[PBEsol ΔSCF on r2SCAN+rVV10 geometries] clean NiSi(010) surface (indexed in Pnma with b as the shortest axis), N atom (bonded to 2 C and Sn; one of 2 alike) of intact adsorbed Sn(NMe2)4, adsorption density 0.44 nm⁻² (remark: its lab check passed, but had no case like this; the thin slab distorts; the surface is metastable, as it has a lower form; at best metastable, as a reacted form is lower): core-level N 1s binding energy (from the Fermi level, calibrated to one measured line) = 397.37 eV
[r2SCAN ΔSCF on r2SCAN+rVV10 geometries] bare β-Si3N4(10-10), surface N atom (bonded to 3 Si; 2.0 Å below the adsorbate-free surface's top heavy atom; one of 3 alike) beside intact adsorbed EtOH, coverage 0.76 per nm² (remark: its lab check passed, but had no case like this; a bond of the surface opens): core-level N 1s binding energy (from the vacuum level of the adsorbate-free surface, calibrated to one measured line) = 403.23 eV, core-level N 1s binding-energy shift (relative to the substrate's own line) = -0.28 eV, initial-state part of the N 1s shift (relative to the substrate's own line) = -0.11 eV, final-state (screening) part of the N 1s shift (relative to the substrate's own line) = -0.17 eV